Calculated properties

At the LAK on r²SCAN geometries level, an O atom (bonded to 1 In, 1 Ga and 2 Zn; 3.33 Å from the defect) at interstitial H (charge -1; as H on metal; nearest metals Zn at 1.7 Å, Zn at 1.7 Å, In at 2.6 Å, Ga at 3.3 Å and Zn at 3.3 Å) in InGaZnO4 (amorphous) (remark: such values missed their lab check; a learned potential made the glass; usually not the lowest form at this charge) shows a C_Q(¹⁷O) of 1.87 MHz.